Computed values

crystal; symmetry; system; theory; remark; result
Au4Cu3In; I4/mmm; -; PET-OMAD-S (machine-learned potential); -; lowest optical phonon frequency at Γ (imaginary shown as negative) 61.78 cm⁻¹
Tl2TeCl4I2; I4/m, tetragonal; -; PBEsol; -; "lowest optical phonon frequency at Γ (imaginary shown as negative) 23.47 cm⁻¹; relative permittivity εr (electronic contribution, averaged over directions) 5.571; orientationally averaged refractive index in the long-wavelength limit 2.360"
Sr2ZrTiN4; P4mm, tetragonal; -; PET-MAD-S 1.6 (machine-learned potential); -; lowest optical phonon frequency at Γ (imaginary shown as negative) 108.7 cm⁻¹
V8Ir; I4/mmm, tetragonal; -; PET-OMat-S (machine-learned potential); -; lowest optical phonon frequency at Γ (imaginary shown as negative) 126.0 cm⁻¹
MnFeZn4; Immm, orthorhombic; -; MACE-MPA-0 (machine-learned potential); -; lowest optical phonon frequency at Γ (imaginary shown as negative) 35.68 cm⁻¹
CaZnOTe; P63mc; -; PBEsol; -; "lowest optical phonon frequency at Γ (imaginary shown as negative) 41.56 cm⁻¹; relative permittivity εr (electronic contribution, averaged over directions) 6.622; orientationally averaged refractive index in the long-wavelength limit 2.573"
HfTiMo2O10; P-1, triclinic; -; PBEsol; -; "lowest optical phonon frequency at Γ (imaginary shown as negative) 45.79 cm⁻¹; relative permittivity εr (electronic contribution, averaged over directions) 4.364; orientationally averaged refractive index in the long-wavelength limit 2.089"
MgHf3Ir2NiIn2; Amm2; -; SevenNet-0 (machine-learned potential); doubtful: it relaxed to a cell whose proportions differ from the given one's by over 8%; lowest optical phonon frequency at Γ (imaginary shown as negative) 50.11 cm⁻¹
Sn2Zr2S7Se; P3m1, trigonal; -; PET-OMat-S+D3(BJ) (machine-learned potential); -; lowest optical phonon frequency at Γ (imaginary shown as negative) 20.83 cm⁻¹
ordered In0.5Al0.5Ag3; P4/mmm, tetragonal; -; r2SCAN; -; lowest optical phonon frequency at Γ (imaginary shown as negative) 69.22 cm⁻¹
Nb8Mn; I4/mmm, tetragonal; -; PET-OMat-S (machine-learned potential); -; lowest optical phonon frequency at Γ (imaginary shown as negative) 101.0 cm⁻¹
Ru5Ni; Cmmm, orthorhombic; -; PBEsol; -; lowest optical phonon frequency at Γ (imaginary shown as negative) 143.2 cm⁻¹
ZrP; P63/mmc; on the lattice of NpP; PET-OMat-S (machine-learned potential); doubtful: it relaxed to a cell whose proportions differ from the given one's by over 8%; lowest optical phonon frequency at Γ (imaginary shown as negative) 114.4 cm⁻¹
Co2PtAl3; P3m1, trigonal; -; SevenNet-0 (machine-learned potential); -; lowest optical phonon frequency at Γ (imaginary shown as negative) 49.40 cm⁻¹
CdYCu4; F-43m; -; PET-MAD-S 1.6 (machine-learned potential); -; lowest optical phonon frequency at Γ (imaginary shown as negative) 114.6 cm⁻¹
Cu2PbS3; Cc, monoclinic; -; PET-OMAD-S (machine-learned potential); -; lowest optical phonon frequency at Γ (imaginary shown as negative) 38.05 cm⁻¹
Ta7Pt; I4/mmm, tetragonal; -; MACE-MPA-0 (machine-learned potential); -; lowest optical phonon frequency at Γ (imaginary shown as negative) 86.60 cm⁻¹
Co6Ru; C2/m, monoclinic; -; MACE-MPA-0 (machine-learned potential); -; lowest optical phonon frequency at Γ (imaginary shown as negative) 115.1 cm⁻¹
Ba2Rh2Zn; Immm, orthorhombic; -; PET-MAD-S 1.6 (machine-learned potential); -; lowest optical phonon frequency at Γ (imaginary shown as negative) 57.88 cm⁻¹
Sn3As4; P-43m, cubic; pressure: 1 GPa; r2SCAN; -; lowest optical phonon frequency at Γ (imaginary shown as negative) 58.88 cm⁻¹
MgAs2O6; P-421m, tetragonal; -; PBEsol; -; lowest optical phonon frequency at Γ (imaginary shown as negative) 93.54 cm⁻¹
BaIrCu2; R-3m, rhombohedral; -; PET-OMat-S (machine-learned potential); -; lowest optical phonon frequency at Γ (imaginary shown as negative) 43.88 cm⁻¹
Y2BiSe; Fd-3m; -; PET-OMat-S (machine-learned potential); -; lowest optical phonon frequency at Γ (imaginary shown as negative) 31.60 cm⁻¹
NiInSn; F-43m; -; PBEsol; -; lowest optical phonon frequency at Γ (imaginary shown as negative) 141.7 cm⁻¹